When tetragonal PdFeOTe (P4/nmm, no. 129) (-1% strain applied along the [110] axis) is calculated with MACE-MPA-0 (machine-learned potential) (remark: doubtful: this method may have relaxed the cell to another structure than the given one), the cell volume per atom is 17.4 A^3/atom. We ran r²SCAN on monoclinic CuScBiCrO6 (Cm, no. 8) and found that its cell volume per atom is 11.4 A^3/atom. When orthorhombic CdPtSn2O6 (Cmmm, no. 65) (-1.5% strain applied along the [001] axis) is calculated with GGA-PBEsol, the cell volume per atom is 12.5 A^3/atom. When cubic WAl3 (Pm-3m, no. 221) is calculated with WC, the cell volume per atom is 15.1 A^3/atom. We ran r²SCAN on tetragonal MoFe4 (I4/m, no. 87) (remark: doubtful) and found that its cell volume per atom is 12.4 A^3/atom. We ran PET-OMat-S+D3(BJ) (machine-learned potential) on monoclinic ordered GaSe0.5S0.5 (C2/m, no. 12) and found that its cell volume per atom is 23.1 A^3/atom. When tetragonal Mg6LaTi (P4/mmm, no. 123) is calculated with TPSS (remark: not the ground state), the cell volume per atom is 23.4 A^3/atom. When 2H-YCuO2 (P63/mmc, no. 194) is calculated with r2SCAN+rVV10, the cell volume per atom is 15.2 A^3/atom. When hexagonal ScZn2 (P6/mmm, no. 191) (-3% isotropic strain within the (0001) plane) is calculated with HSE06, the cell volume per atom is 16.9 A^3/atom. When rhombohedral Nb3ReS8 (R3m, no. 160) is calculated with rVV10, the cell volume per atom is 19.3 A^3/atom. When MgIr2Ga (P4/mmm) (+0.75% biaxial strain in the (100) plane) is calculated with r2SCAN+rVV10, the cell volume per atom is 14.1 A^3/atom. When cubic RuPdP (F-43m, no. 216) is calculated with BLYP, the cell volume per atom is 15.6 A^3/atom. We ran r²SCAN on orthorhombic PdGa3 (Cmcm, no. 63) and found that its cell volume per atom is 17.2 A^3/atom. We ran HISS on orthorhombic In4PBiSb2 (Amm2, no. 38) and found that its cell volume per atom is 32.6 A^3/atom. When trigonal Zn2Hg4STe5 (P3m1, no. 156) is calculated with Stillinger-Weber (force field), the cell volume per atom is 30.3 A^3/atom. When tetragonal Mn2CoZn (P4mm, no. 99) is calculated with HSE06, the cell volume per atom is 15.5 A^3/atom.